Computed values

When Ir on Al's site in GaAl3P4 [P-43m] (an ordered alloy) is calculated with DD-RSH-CAM, the highest stable defect charge state is 2 e.
When Co substituting for Al at the (112) antiphase boundary in NiAl [Pm-3m] (fault vector 1/2[11-1]) is calculated with PBEsol on r²SCAN geometries (remark: not checked against measurements), the segregation energy at the site closest to the fault plane (negative = bound) is -0.597 eV.
When the reaction Hf(MeCp)(NH3)* → Hf(MeCp)* + NH3* on Hf/N-terminated HfN(100) is calculated with r²SCAN+rVV10//rev-vdW-DF2 (remark: this method puts whole depositions too far uphill), the ΔrE for separately adsorbed species is -0.42 eV.
When SiF/Pt(111) is calculated with rev-vdW-DF2, the shortest adsorbate-to-substrate Si–Pt bond distance is 2.29 Å and the F–Si bond length in the adsorbate is 1.59 Å.
When the etch step (*O)2SiF2 + HF(g) + NH3(g) → (*O)SiF3 + *OH + NH3(g) (HF breaking the Si-O back bond, with NH3 as the proton's relay; once the site has reacted with 1 HF) on SiO2 (amorphous, free surface OH: 1.4 nm⁻²) (Si center, neighbors before reaction F (1.58 Å), F (1.58 Å), O (1.59 Å) and O (1.61 Å), scission of the 1.59 Å bond, 1.45 nm² cell) is calculated with RPBE//r²SCAN+rVV10 (remark: r2SCAN+rVV10 missed its lab check on barriers; a barrierless path may exist; one patch of a glass that a learned potential made; one site of one small amorphous model; other bonds change too; the saddle may be that of another motion; the surface is metastable, as it has a lower form), the Ea (from the adsorbed state) is 0.73 eV and the transition state energy ETS referenced to the free reactants is -0.08 eV.
We ran PBE0-D3(BJ)/SMD//B3LYP-D4 on the aqueous cleavage of the Ge-O bond of Ge(OH)3-OSiH3 (a cluster model of SiGe's oxide) by HF (4 further explicit waters, etchant at 1 mol/L, associative path) (remark: this method missed its lab check) and found that its ΔG of the reactant complex vs. separated reactants (25 °C) is 20.2 kJ mol⁻¹, its G_rel of the 1st TS (forming Ge–F bond, 25 °C, zero at separated reactants) is 39.1 kJ mol⁻¹, its G_rel of the 1st intermediate (adduct, T = 25 °C, referenced to separated reactants) is 23.7 kJ mol⁻¹, its TS2 free energy referenced to the free reactants (H-transfer step, T = 25 °C) is 27.2 kJ mol⁻¹, its relative Gibbs energy of the adduct INT2 (25 °C, separated reactants as zero) is 28.2 kJ mol⁻¹ and its G(TS3, Ge-O breaking) − ΣG(isolated reactants) at 25 °C is 34.6 kJ mol⁻¹.
We ran HSE06 on a pair made of indium incorporated on the tin sublattice and nitrogen incorporated on the oxygen sublattice in rutile SnO2 (charge +3, spin 1/2, about C1 symmetry, nucleus: O with 1 N at 1.36 Å and 2 Sn at 2.24 Å, 1.36 Å from the atom with the most spin) and found that its smallest-magnitude principal value of the ¹⁷O hyperfine tensor is 6.89 MHz, its principal component of A(¹⁷O) with the second-largest magnitude is 9.16 MHz, its largest-magnitude principal value of the ¹⁷O hyperfine tensor is -41.0 MHz and its core correction A1c to the ¹⁷O Fermi-contact hyperfine coupling is 10.9 MHz.
When an N vacancy near the interface of SiO2 on Si3N4 (model 2) (4.9 Å into the amorphous Si3N4 from interface 2, at a site bonded to 3 Si) is calculated with r2SCAN (remark: one site in one model; the carrier is trapped on other atoms nearby; its rebonding leaves an atom further out short of a bond; the same calculation in HSE06 missed its lab check), the U_eff (q = +2) is -0.57 eV.
We ran r2SCAN on a trivalent carbon defect bonded to three silicon atoms near the interface of SiO2 on the polar faces of 4H-SiC (0.8 Å into the 4H-SiC from interface 2, the C face, (000-1), of 4H-SiC against SiO2, total charge 0, reaction: C-H + H2O → C-OH + H2) (remark: one path at one site in one model; a lower spin state wasn't relaxed; not checked against measurements) and found that its transition-state energy relative to the isolated neutral passivated site and gas-phase H2O is 5.68 eV.
When TiO2 in the anatase structure with Ti-site substitution of 1 C per 16 f.u. (P1 crystal, free of mechanical stress) is calculated with r²SCAN+rVV10 (remark: not checked against measurements), the shortest crystallographic axis length is 3.769 Å, the middle value of the three lattice constants is 3.796 Å, the max(a, b, c) is 9.492 Å, the cell volume per formula unit is 33.95 Å^3 and the maximum ionic displacement relative to the ideal sites is 1.14 Å.
When palladium incorporated on the barium sublattice in rhombohedral BaTiO3 is calculated with r2SCAN (remark: the spin is unsure), the unpaired electron number in the q = +2 state is 0.0, the unpaired electron number in the q = +1 state is 1, the unpaired electron number in the q = 0 state is 0.0, the unpaired electron number in the q = -1 state is 1, the unpaired electron number in the q = -2 state is 0.0 and the μ_Pd in the PAW sphere at defect charge state q = +1 is 0.54 Bohr magnetons.
We ran LDA on PBEsol geometries on amorphous Ni54Al36C10 (a-Ni54Al36C10) (quenched from the melt) (remark: some light atoms bonded to each other; not fully relaxed; a learned potential made the glass) and found that its Fermi-level density of states is 0.41 states/(eV atom).